## the aqueous cleavage of the Si-N bond of SiH(NH2)2-NHSiH3 (a cluster model of hydrogen-rich nitride or polysilazane) by HF with H3O⁺, 3 further explicit waters, etchant at 1 mol/L, its parts already together, associative path
ωB97M-V/C-PCM//B3LYP-D4 results
remark: this method missed its lab check; the change with temperature is unreliable; probably overstates the barrier, as another protonated group would leave first; ωB97M-V's Si-N barriers are far below those from measured etch rates
log10 of the pseudo-first-order Eyring rate constant per bond in s⁻¹ at 80 °C and 1 mol/L preassociated etchant: 7.6

## attack of OH⁻ on Si(OH)₃-OTi(OH)₃ (a cluster representing titanium silicate) that breaks the Si–O bond in water, 3 further explicit waters, etchant at 1 mol/L, associative path
r2SCAN-D4/SMD//B3LYP-D4 results
remark: this method missed its lab check; the change with temperature is unreliable; the metal has fewer neighbors than in many solids, so may react far more easily than its film; the metal may hold too few waters; forms with a further bridge, which can be much lower, were left out
log10 k (Eyring, per bond, k in s⁻¹, 80 °C, 1 M etchant): 1.9

## aqueous-phase Si–H bond breaking induced by OH⁻ in the Si(GeH₃)(SiH₃)₂–H cluster representing SiGe, 3 further explicit waters, etchant at 1 mol/L, associative path
r2SCAN-D4/SMD//B3LYP-D4 results
remark: this method missed its lab check; the change with temperature is unreliable
log10 k (Eyring, per bond, k in s⁻¹, 80 °C, 1 M etchant): -0.1

## H₂PO₄⁻-assisted hydrolysis of the Si–O bond in Si(OSiH₃)₂F-OSiH₃ (SiO₂ cluster model) in aqueous solution, 3 further explicit waters, etchant at 1 mol/L, associative path
PBE0-D3(BJ)/SMD//B3LYP-D4 results
remark: this method missed its lab check; the change with temperature is unreliable
log10 k (Eyring, per bond, k in s⁻¹, 80 °C, 1 M etchant): 2.9
log10 k (Eyring, per bond, k in s⁻¹, 160 °C, 1 M etchant): 2.9

## aqueous cleavage of the Si-O bond of Si(OH)-O at a bridgehead of the cage Si(OSiH2O)3SiH (a cluster model of SiO2) by OH⁻, 3 further explicit waters, etchant at 1 mol/L, associative path
PBE0-D3(BJ)/SMD//B3LYP-D4 results
remark: this method missed its lab check; the change with temperature is unreliable
log10 k (Eyring, per bond, k in s⁻¹, 80 °C, 1 M etchant): 3.1

## HO₂⁻-mediated Ge–Ge bond oxidation of the Ge model cluster GeH(GeH₃)F–GeH₃ in water, 3 further explicit waters, etchant at 1 mol/L, multistep oxidation
ωB97M-V/C-PCM//B3LYP-D4 results
remark: this method missed its lab check; the change with temperature is unreliable; ωB97M-V's barriers for Ge and SiGe are far above those from measured etch rates
log10 k (Eyring, per bond, k in s⁻¹, 80 °C, 1 M etchant): -0.3

## aqueous oxidation of the Si-Si bond of SiF-Si across the dimer of a nine-atom cage cut from Si(100) and capped with H (a cluster model of silicon) by H2O2, 3 further explicit waters, etchant at 1 mol/L, multistep oxidation
PBE0-D3(BJ)/SMD//B3LYP-D4 results
remark: this method missed its lab check; the change with temperature is unreliable
log10 k (Eyring, per bond, k in s⁻¹, 80 °C, 1 M etchant): 0.6

## aqueous etch step in which water breaks the Si-O bond of the Ga-silicate cluster Si(OH)₃-OGa(OH)₂(H₂O) with the aid of H₃PO₄, 3 further explicit waters, etchant at 1 mol/L, associative path
PBE0-D3(BJ)/SMD//B3LYP-D4 results
remark: this method missed its lab check; the change with temperature is unreliable; the metal has fewer neighbors than in many solids, so may react far more easily than its film; the metal may hold too few waters; forms with a further bridge, which can be much lower, were left out
log10 k (Eyring, per bond, k in s⁻¹, 80 °C, 1 M etchant): 0.4
log10 k (Eyring, per bond, k in s⁻¹, 160 °C, 1 M etchant): 2.5

## HF-facilitated reaction of water with SiH₃-F that breaks the Si–F bond in aqueous solution, 3 further explicit waters, etchant at 1 mol/L, associative path
PBE0-D3(BJ)/SMD//B3LYP-D4 results
remark: this method missed its lab check; the change with temperature is unreliable
log10 k (Eyring, per bond, k in s⁻¹, 80 °C, 1 M etchant): 2.7

## aqueous oxidation of the Si-Ge bond of SiH-Ge at a corner of a ten-atom cage cut from silicon and capped with H, as on a (111) face, with Si elsewhere (a cluster model of SiGe) by H2O2, 3 further explicit waters, etchant at 1 mol/L, multistep oxidation
ωB97M-V/C-PCM//B3LYP-D4 results
remark: this method missed its lab check; the change with temperature is unreliable; ωB97M-V's barriers for Ge and SiGe are far above those from measured etch rates
log10 k (Eyring, per bond, k in s⁻¹, 80 °C, 1 M etchant): -10.6

## HBr-mediated Sn–O bond scission in the SnO₂ model cluster Sn(OH)₃-OSn(OH)₃ in water, 3 further explicit waters, etchant at 1 mol/L, its parts already together, a path on which the metal first binds the new group
LC-ωPBE-D3(BJ)/SMD//B3LYP-D4 results
remark: this method missed its lab check; the change with temperature is unreliable; the metal has fewer neighbors than in many solids, so may react far more easily than its film; the metal may hold too few waters; ωB97M-V's barriers on metals are below measured ones; forms with a further bridge, which can be much lower, were left out
log10 of the pseudo-first-order Eyring rate constant per bond in s⁻¹ at 80 °C and 1 mol/L preassociated etchant: 5.2

## aqueous F⁻ attack on cluster-modeled low-k organosilicate (Si(CH₃)₃-CH₃) with Si-C bond rupture, 3 further explicit waters, etchant at 1 mol/L, direct path with no adduct
LC-ωPBE-D3(BJ)/SMD//B3LYP-D4 results
remark: this method missed its lab check; the change with temperature is unreliable; B3LYP-D4 and ωB97M-V disagree, so the saddle may be misplaced
log10 k (Eyring, per bond, k in s⁻¹, 80 °C, 1 M etchant): -20.4

## Si-O bond-breaking step in wet etching of low-k SiCOH (modeled by the Si(CH₃)₂F-OSiH₃ cluster) by aqueous HF₂⁻, 3 further explicit waters, etchant at 1 mol/L, associative path
ωB97M-V/C-PCM//B3LYP-D4 results
remark: this method missed its lab check; the change with temperature is unreliable
log10 k (Eyring, per bond, k in s⁻¹, 80 °C, 1 M etchant): 1.6

## the aqueous cleavage of the Si-O bond of SiF3-OSO2OH (a cluster model of SiO2 in sulfuric acid) by HF with H3O⁺, 3 further explicit waters, etchant at 1 mol/L, its parts already together, associative path
ωB97M-V/C-PCM//B3LYP-D4 results
remark: this method missed its lab check; the change with temperature is unreliable
log10 of the pseudo-first-order Eyring rate constant per bond in s⁻¹ at 80 °C and 1 mol/L preassociated etchant: 3.8

## the aqueous cleavage of the Ge-Ge bond of Ge(GeH3)2F-GeH3 (a cluster model of germanium) by F⁻, 3 further explicit waters, etchant at 1 mol/L, associative path
ωB97M-V/C-PCM//B3LYP-D4 results
remark: this method missed its lab check; the change with temperature is unreliable; ωB97M-V's barriers for Ge and SiGe are far above those from measured etch rates
log10 k (Eyring, per bond, k in s⁻¹, 80 °C, 1 M etchant): -5.8

## aqueous Si–H oxidation of Si(OH)F₂-H with H₂O₂ as the oxidant, 3 further explicit waters, etchant at 1 mol/L, multistep oxidation
DLPNO-CCSD(T)/CBS//B3LYP-D4 plus ωB97M-V/SMD solvation results
remark: this method missed its lab check; the change with temperature is unreliable
log10 k (Eyring, per bond, k in s⁻¹, 80 °C, 1 M etchant): -3.5